compound, space group, system, functional, remark, result
N-decorated O vacancy near the interface of amorphous Al2O3 on amorphous InGaZn4O7, -, "a-InGaZn4O7 side of interface 1, d = 1.0 Å", DFT-HSE06, one site in one model; shallow levels aren't counted; includes a wider rearrangement of the stack, lowest-formation-energy charge state with the Fermi level at the valence band edge of amorphous InGaZn4O7 3 e; stable charge state at the CBM of amorphous InGaZn4O7 -1 e
a-Al2O3/a-SiO2 stack, -, Si atom (bonded to 4 O at 1.55 to 1.76 Å; 2.3 Å from the defect's centre; 0.2 Å into the amorphous Al2O3 from the interface) at an O vacancy with added H (charge +3; 1.9 Å into the amorphous Al2O3 from the interface) in a stack, HSE06 ΔSCF, atoms' shifts narrowly missed their lab check; one small model of the interface; includes a wider rearrangement of the stack; atoms move off their sites; the passivant doesn't stay bonded at the defect; the frozen core made Si's shifts 12% too large in test molecules, "EB(Si 2p, with defect) − EB(Si 2p, same atom without defect) 2.35 eV"
pristine W(110), -, "HfCl4 adsorbed on a full inhibitor layer of diethyl disulfide (bound by Et2S2 → 2 C2H5S*; 2.7 per nm²), lateral cell area 1.48 nm², under 10 Pa of gas", transition-state theory on rev-vdW-DF2//r²SCAN+rVV10, not checked against measurements; with estimated vibrations, "base-10 logarithm of the equilibrium fractional coverage of the intact adsorbate at 250 °C, without reactions -9.3"
gas-phase dissociative electron attachment e⁻ + SiCl2(OSiMe3) → SiCl(OSiMe3)⁻ + Cl, -, -, r²SCAN-D4//ωB97X-D3(BJ), not checked against measurements, thermochemical threshold Eth(0 K) 2.41 eV
amorphous Ga-Zn oxide (Ga:Zn = 1:2), -, "O atom (bonded to 2 Ga and 1 Zn at 1.82 to 1.92 Å), defect-free, quenched sample 2", HSE06 on r²SCAN geometries, such values missed their lab check; a learned potential made the glass, C_Q(¹⁷O) 5.59 MHz
gaseous ScH2⁺, -, "singlet, cation of: scandium dihydride", ωB97X-D3(BJ), a ground state's spin is unsure, mode 1 harmonic frequency (3 modes sorted low to high) 524 cm^-1; mode 2 harmonic frequency (3 modes sorted low to high) 1767 cm^-1; mode 3 harmonic frequency (3 modes sorted low to high) 1818 cm^-1
reaction TaF3Cl2(g) + e⁻ → TaF2Cl2⁻(g) + F(g), -, -, r²SCAN-D4//ωB97X-D3(BJ), not checked against measurements, thermochemical threshold Eth(0 K) 4.05 eV
cubic Mo, "Im-3m, no. 229", "suspended (110)-oriented film, 0.67 nm in thickness,, 3 atomic layers thick, top surface covered by an ordered fluorine overlayer at 7.1 atoms nm⁻²", RPBE on rescaled r²SCAN geometries, this method missed its lab check on elements' work functions, (Φ_top + Φ_bottom)/2 4.79 eV